transfer of one hydrogen atom from HCOOH* to the surface, leaving COOH*, on Ir(111) initially covered with 1.9 Cp rings/nm², periodic surface cell of 1.61 square nanometres
functional: r2SCAN+rVV10//rev-vdW-DF2
remark: the same calculation in rev-vdW-DF2 missed its lab check on clean surfaces' barriers; the layer has a lower arrangement that the search missed; any barrier to entering the layer is left out
energy of the transition state relative to the gas-phase reactant: -0.32 eV

AlH(CH3)2_ad → AlH(CH3)_ad + CH3_ad on I-precovered Al3Ta(110) (Al-term., 5.7 I_ad/nm²), periodic surface cell of 1.4 square nanometres
functional: rev-vdW-DF2
remark: this method missed its lab check on clean surfaces' barriers; the layer rearranges into a higher form than its reference, and a lower one may exist; any barrier to entering the layer is left out; only an estimate, as no saddle converged; further bonds break past the saddle
energy of the transition state relative to the gas-phase reactant: -1.16 eV